Simulation summary

ordered Ta0.5Nb0.5Sb (space group Pc, No. 7) was studied in PBEsol, where its ⟨dNN⟩ (Sb site, 6-fold coordination) equals 2.782 Å.
Within r2SCAN, the tantalum niobium antimonide TaNb5Sb6 (space group Cm, No. 8) is found to have a ⟨dNN⟩ (Sb site, 6-fold coordination) of 2.805 Å.
Within r2SCAN, Ta3SbN4O4 (space group Cm, No. 8) is found to have a ⟨dNN⟩ (Sb site, 6-fold coordination) of 2.033 Å.
Li2TaSbN4 (space group C2/m, No. 12) was studied in LDA, where its ⟨dNN⟩ (Sb site, 6-fold coordination) equals 2.122 Å.
TaSbO5 (space group Pm, No. 6) was studied in PBE, where its ⟨dNN⟩ (Sb site, 6-fold coordination) equals 1.998 Å.
Pb2SbTaS6 (space group C2/m, No. 12) was studied in PBE, where its ⟨dNN⟩ (Sb site, 6-fold coordination) equals 2.729 Å.
Within PBE, TaSbSe5 (space group Pm, No. 6) is found to have a ⟨dNN⟩ (Sb site, 6-fold coordination) of 3.124 Å.
Within rev-vdW-DF2, FeSbTe4 (space group P2/m) is found to have a ⟨dNN⟩ (Sb site, 6-fold coordination) of 3.009 Å.